Calculated properties

HSE06 run on calcium metavanadate [C2/m], -4.5% biaxial strain in (001), no Poisson relaxation finished: calculated electronic band gap = 4.6 eV
PBEsol run on CdGa2O4 [Imma] (remark: doubtful) finished: static εr = 14
LDA run on Cd3PbSe2Te2 [Cm] finished: formation energy = -0.4 eV per atom
vdW-DF-cx run on cobalt zinc germanide (Co2ZnGe2) [P-3m1] finished: mean density of states in a window of roughly ±0.2 eV centred on EF = 0.675 states/eV per atom
AM05 run on Hf-Mn-Ir compound Hf2Mn3Ir [R-3m] (remark: not the ground state) finished: magnetic moment per atom = 0.9 μB/atom
PBEsol+DMFT run on Mg-Nb-V-Pb compound Mg6NbV2Pb3 [C2/m] finished: long-time d-shell moment in the paramagnet (maximum over sites) = 3.481 Bohr magnetons, max. instantaneous d moment = 3.665 Bohr magnetons
HSE06+D3 run on elemental sulfur [Cmme], under 2 GPa pressure finished: longest S bond length in the first coordination shell = 1.857 Å, volume change = -15.42 %
vdW-DF-C09 run on Bi2In2S5O [P1], -2.25% biaxial strain in the (010) plane finished: calculated electronic band gap = 1.1 eV
PBEsol+SOC run on silver manganese selenide (AgMnSe2) [I-42d] (remark: not the ground state) finished: magnetic moment per atom = 0.0 μB/atom
rVV10 run on Pt2SSe2Te [P3m1] finished: K0 = 54 GPa
PBEsol run on Ti6PdSn [Pm-3] finished: resistivity ρ at 300 K = 74 uOhm cm
PBEsol run on Nb-Ni-Al compound NbNiAl2 [Pmmn] finished: formation energy = -0.4 eV per atom
HSE06 run on lutetium scandium cobalt carbide (LuSc2Co3C6) [C2] finished: cell volume per atom = 11 A^3/atom
r2SCAN run on As5B2Ga3 [I-4m2], cell parameters taken from Al3B2As5 finished: nearest-neighbor distance averaged over all atoms = 2.291 Å, mean Ga-site bond distance (CN = 4) = 2.401 Å
r2SCAN+rVV10 run on silver mercury tin telluride (Ag2HgSnTe4) [I-42m] finished: formation energy = -0.1 eV per atom
SevenNet-l3i5 (machine-learned potential) run on Li-Hf-Pd-In compound LiHfPdIn [F-43m] finished: cell volume per atom = 17 A^3/atom
HSE06 run on Br2CdGeO2Sn [Cm] (remark: doubtful: it includes the strain energy of another functional's geometry) finished: mixing energy relative to CdSn2O2Br2 and CdGe2O2Br2 in the C2/m structure = 1.414 meV per atom
PBEsol run on CaNiAuSi2 [I-4m2] finished: elastic stiffness c33 = 200.3 GPa, elastic stiffness c44 = 56.73 GPa, VRH Poisson's ratio = 0.314, longitudinal sound velocity vl (polycrystalline) = 5.019 km s⁻¹, vt (polycrystal) = 2.615 km s⁻¹, Debye temperature (elastic) = 341.0 K
PBEsol run on tungsten(VI) sulfide [Imma] finished: formation energy = -0.3 eV per atom
PET-OMAD-S (machine-learned potential) run on gallium gold antimonide (GaAu2Sb) [R-3m] (remark: doubtful: it relaxed to a cell whose proportions differ from the given one's by over 8%) finished: elastic stiffness c44 = 37.25 GPa, VRH Poisson's ratio = 0.398, longitudinal sound velocity vl (polycrystalline) = 3.289 km s⁻¹, vt (polycrystal) = 1.353 km s⁻¹, Debye temperature (elastic) = 167.9 K
optB86b-vdW run on K2BaW2O8 [R-3m] (remark: doubtful) finished: orientationally averaged effective hole mass (harmonic average) = 4.531 m₀
PET-OMAD-S (machine-learned potential) run on tin platinum sulfide (SnPtS4) [P2/m] finished: cell volume per atom = 20 A^3/atom
PBEsol run on cesium lithium zinc fluoride (CsLiZnF6) [P312], +3% shear, axes [11-20] and [1-100] finished: mean density of states in a window of roughly ±0.2 eV centred on EF = 1.163 states/eV per atom, strain energy Es = 0.280 meV per atom, tangential stress = 0.204 GPa
PET-OMat-S (machine-learned potential) run on chromium disilicide [Fddd], under biaxial strain of +3% in the (001) plane finished: wavenumber of the lowest-lying optical phonon at the Brillouin zone centre (negative if imaginary) = 171.5 1/cm
HSE06+D3(BJ) run on S5TeV2Zr [P3m1] finished: cell volume per atom = 19 A^3/atom
r2SCAN-L run on AuInSeTe [P1] finished: mixing energy relative to AuInTe2 and AuInSe2 in the P1 structure = 9.978 meV per atom
N12-SX run on Mg3S2SeTe3Zn3 [Cm], +2% strain along [010], no Poisson relaxation finished: calculated electronic band gap = 2.6 eV
HSE06+D3(BJ) run on Br2Cl6I3Sb [P-1] finished: cell volume per atom = 32 A^3/atom
optB88-vdW run on InS [F-43m] finished: formation energy = -0.4 eV per atom [experimental value: InS (Pnnm): formation enthalpy -33 kcal/mol (298 K)]
AM05 run on La-Cu-Zn compound LaCu2Zn2 [I4/mmm], under biaxial strain of +3% in the (110) plane finished: calculated electronic band gap = 0.0 eV
HSE06 run on Ni2Ga2Sn [P-3m1] finished: cell volume per atom = 15 A^3/atom
r2SCAN run on Ir-Ni compound IrNi [Pmmn] finished: cell volume per atom = 12 A^3/atom